Computed values

amorphous Ga-Zn oxide (Ga:Zn = 5:1), O atom (bonded to 2 Ga; to 3 Ga without the defect; 1.85 Å from the defect) at an O vacancy (charge +2; the missing O was bonded to 4 Ga; nearest metals Ga at 1.9 Å, Ga at 2.1 Å, Ga at 2.2 Å, Ga at 2.4 Å and Ga at 3.6 Å) by r2SCAN meta-GGA (remark: not checked against measurements; a learned potential made the glass; without the cell's charged background, about 0.2 eV higher per unit of positive charge; with the core hole its sign may differ) -> O 1s XPS binding energy shift (initial-state approximation) referenced to the mean of all O sites in the defect-free film -0.48 eV, ΔEB(O 1s, initial state) with respect to the same site in the defect-free cell -0.27 eV
2H-AlN, diffusion of the Zr(Al)-Va(Al) complex, path: the lowest for long-range travel, charge -2 by r2SCAN meta-GGA (remark: a rival form or path lies close; not checked against measurements) -> lowest principal value of the elastic dipole difference, saddle point minus orientation-averaged ground state (positive = expansive) -6.8 eV, ΔP2 (ΔP1 ≤ ΔP2 ≤ ΔP3), principal values of the saddle-point elastic dipole minus the orientation-averaged ground-state dipole, positive = expansive -0.4 eV, maximum eigenvalue of the elastic dipole difference P_saddle − ⟨Pgs⟩, with ⟨ ⟩ the average over orientations (positive = expansive) 16.3 eV
amorphous In-Ga-Zn oxide (In:Ga:Zn = 2:3:1), O atom (bonded to 2 In, 1 Ga and 1 Zn; 3.24 Å from the defect) at an O vacancy (charge 0; the missing O was bonded to 2 In and 1 Ga; nearest metals In at 2.2 Å, In at 2.3 Å, Ga at 2.9 Å, In at 3.0 Å and Zn at 3.4 Å) by r2SCAN meta-GGA (remark: such values missed their lab check; a learned potential made the glass; it may ionize in a larger cell) -> C_Q(¹⁷O) -2.97 MHz, EFG asymmetry parameter η 0.39
gas-phase reaction SnMe3(nPr) → SnHMe3 + propene by PBE0-D3(BJ) (remark: not checked against measurements) -> ΔH‡_298K for a single step 303.4 kJ/mol, activation entropy ΔS‡ at T = 298 K and p = 1 bar for a single step -6 J/(mol K)
amorphous SiO2 with 4.1×10¹⁴ OH/cm², reaction Ru(tmm)(CO)3 → Ru(tmm)(CO)2* + CO (Ru(tmm)(CO)3 = tricarbonyl(trimethylenemethane)ruthenium) at a full inhibitor layer of butyltrihydroxysilane (bound by Si(nBu)(OH)3 + H* → SiC4H11O2* + H2O; 2.8 per nm²), less one molecule per cell,, 1.45 nm² cell, gas at 10 Pa by transition-state theory on r2SCAN+rVV10 (remark: not checked against measurements; one patch of a glass that a learned potential made; the slab has a lower form; with estimated vibrations) -> log₁₀ of the Arrhenius prefactor for the surface reaction starting from the adsorbed state, in s⁻¹, at 250 °C 11.9, log10 of the surface reaction rate constant relative to the adsorbed state, k in s⁻¹, T = 250 °C -4.8
SiBr2CH3 adsorbed on Si-terminated t-WSi2(112) by rev-vdW-DF2 (remark: some starts fell apart, so it may be short-lived) -> shortest silicon-silicon bond from adsorbate to surface 2.34 angstrom, d(C–H) in the adsorbate 1.10 angstrom, d(C–Si) in the adsorbate 1.87 angstrom, d(Si–Br) in the adsorbate 2.26 angstrom
F solute atom at the Σ3 (112) symmetric tilt grain boundary about [1-10] in fcc Rh, one solute atom per 0.71 nm² by r2SCAN meta-GGA (remark: not checked against measurements) -> free-surface segregation energy, ΔE_seg^FS, relative to substitutional solute in bulk Rh, for the lowest-energy site on either fracture surface (negative = segregation favored) -4.26 eV
Cu (Fm-3m, No. 225), random distribution of interstitial nitrogen, 12.0 per 100 lattice sites by r2SCAN on PBEsol geometries -> density of states at the Fermi level 0.31 states/(eV atom)
I-precovered Ru(0001) (5.9 × 10¹⁴ I cm⁻²): H2* → 2 H*, 1.02 nm² cell by RPBE//rev-vdW-DF2 -> activation energy from the adsorbed reactant 0.10 eV, Ea,rev (from separately adsorbed products) 0.29 eV, transition-state energy relative to the gas-phase reactant -0.09 eV, change in transition-state energy from the clean surface, with both energies relative to the gas 0.15 eV
surface-hydroxylated m-HfO2(-111) (2.3 OH_t and 2.3 OH_br per nm²), C atom (in C6H15HfN2; bonded to H, N, C and Hf) of the adsorbed product of the step O-Hf(NEtMe)3* → O-Hf(NEtMe)(NMeCHMe)* + HNEtMe (earlier: Hf(NEtMe)4 binds at O-H and loses NEtMe as HNEtMe), coverage 0.76 per nm² by PBEsol ΔSCF on r2SCAN+rVV10 geometries (remark: its lab check passed, but had no case like this; the product may have lower forms) -> C 1s XPS peak position on a binding-energy scale zeroed at the adsorbate-free surface's vacuum level and calibrated with one measured line 288.80 eV
(2×1)-reconstructed Si(100) carrying one H on every dimer atom, etch step (*Si)2(*SiH)SiCl + HCl(g) → (*Si)2SiCl2 + *SiH2 (HCl breaking the Si-Si dimer bond), 1.18 nm² cell by ωB97M-V//r2SCAN+rVV10 (remark: not checked against measurements) -> energy of the product relative to the separated reactants -0.90 eV
Ti2ZrO (Cmmm, No. 65), r2SCAN structure, axes c < a < b by LAK + Boltzmann transport with a constant mean free path (remark: the same calculation in r2SCAN missed its lab check; the mean Hall coefficient's sign depends on the scattering that is assumed) -> low-field ordinary Hall constant at 295 K for a field applied along the a direction (positive if hole-like) -1.17 ×10⁻¹⁰ m³/C, low-field ordinary Hall constant at 295 K for a field applied along the b direction (positive if hole-like) 0.891 ×10⁻¹⁰ m³/C, low-field ordinary Hall coefficient RH at 295 K for B ∥ c -2.69 ×10⁻¹⁰ m³/C, direction-averaged initial slope dρ_H/dB of the ordinary Hall resistivity at 295 K (negative if electron-like) -0.991 ×10⁻¹⁰ m³/C
gas-phase reaction [ZnMe(OEt)]2 → 2 ZnMe(OEt) by CCSD(T)//PBE0-D3(BJ) (remark: not checked against measurements) -> heat of dissociation at 298 K 170.4 kJ/mol
Al(CH3CH(CH2)CH3)Cl2 adsorbed on Al/Ir-terminated IrAl(110) by RPBE//rev-vdW-DF2 (remark: the same calculation in rev-vdW-DF2 missed its lab check) -> adsorption energy, with more negative values meaning stronger binding -0.77 eV, formation energy ΔEf with respect to solid aluminum and gaseous CH4, HCl and H2 0.28 eV
reaction SiF2I(g) + e⁻ → SiFI⁺(g) + F⁻(g) + e⁻ by r2SCAN-D4//ωB97X-D3(BJ) (remark: not checked against measurements) -> thermochemical reaction threshold ΔE(0 K) 10.83 eV
Co native oxide surface model: wurtzite CoO(0001), 5.7 OH/nm², all bridging, reaction OH* + aniline → NHPh* + H2O, 1.40 nm² cell by HSE06-D3(BJ)//r2SCAN+rVV10 (remark: r2SCAN+rVV10 missed its lab check on barriers; includes a rearrangement of the surface) -> activation energy Ea referenced to the adsorbed state 0.65 eV
Ni (Fm-3m, No. 225), vacancy-trapped nitrogen, ferromagnetic, N next to 5 Ni by RPBE -> nearest N–Ni separation 1.83 angstrom, d(N–V_Ni) with the vacancy at the nearest ideal Ni site 1.76 angstrom
amorphous InGaZnO4, O atom (of a hydroxyl; neighbours Zn at 1.94 Å (which has 4 O), Zn at 1.95 Å (4 O), In at 2.56 Å (4 O); H at 0.995 Å; 1.0 Å from the defect) at interstitial H (charge -1; as a hydroxyl; nearest metals Zn at 2.4 Å, Zn at 2.4 Å, Zn at 2.4 Å, Zn at 2.9 Å and Zn at 3.0 Å) by HSE06 ΔSCF on r2SCAN geometries (remark: a learned potential made the glass; metals trap two of the electrons, and in HSE06 such forms are almost never as stable as charge +1; includes a lasting rearrangement of the glass; without the cell's charged background, about 0.2 eV higher per unit of positive charge) -> ΔEB(O 1s) with respect to the pristine-film O average 0.78 eV
amorphous mixed oxide of indium, gallium and zinc in the atomic proportions 3:1:1, In atom (neighbours O at 2.09, 2.10, 2.17, 2.20, 2.23 and 2.31 Å; nearest metal In at 3.14 Å), defect-free, quenched sample 3 by r2SCAN meta-GGA (remark: not checked against measurements; a learned potential made the glass) -> In 1s XPS binding energy shift (initial-state approximation) referenced to the mean of all In sites in the defect-free film -0.35 eV
alpha-AlF3 (R-3c, No. 167), point defect Si(i), with the pure elements as reservoirs by rev-vdW-DF2 with HSE06 band edges (remark: a lower state may be missing; an unsure finite-size correction; not checked against measurements) -> formation energy for EF in the middle of the band gap 4.19 eV, preferred defect charge q with the electron chemical potential at mid-gap 2 e
SnMe(NMe2)3 adsorbed on hydroxylated α-Al2O3(0001), with 15.3 bridging OH per nm², coverage 0.73 per nm², intact by r2SCAN+rVV10 (remark: not checked against measurements) -> Ead (negative values indicate attraction to the surface) -1.12 eV
clean Si(001)-2×1, reaction BH3(g) → BH2* + H* (dissociative adsorption; BH2 goes to the Sb atom and H to the Si atom) at the two atoms of one dimer (bare Si and bare Sb), 2.36 nm² cell by transition-state theory on RPBE//r2SCAN+rVV10 (remark: r2SCAN+rVV10 missed its lab check on barriers; a higher saddle may lie on the way; the adsorbed state is at another site) -> common logarithm of the rate constant in s⁻¹ for the adsorbed reactant to cross the barrier at 400 °C 3.1, common logarithm of the rate constant in s⁻¹ for the adsorbed reactant to cross the barrier at 600 °C 5.5, common logarithm of the rate constant in s⁻¹ for the adsorbed reactant to cross the barrier at 800 °C 7.1, common logarithm of the rate constant in s⁻¹ for the adsorbed reactant to cross the barrier at 1000 °C 8.1
loss of one H atom from adsorbed CH2CHCH2 to the Ir(211) surface, leaving CH2CCH2* and H* by r2SCAN+rVV10//rev-vdW-DF2 (remark: the same calculation in rev-vdW-DF2 missed its lab check) -> activation energy from the adsorbed reactant 0.71 eV
Hf0.5Zr0.5O2, polar orthorhombic phase (Pca21), (011) film at +2% biaxial strain, one quasi-random Hf16Zr16O64 cell, single domain, axis 1 the long one and 3 along the polarization as counted from fluorite by r2SCAN meta-GGA (remark: not checked against measurements) -> piezoelectric charge constant d33,f of a clamped film, perpendicular to the film plane -3.19 pm/V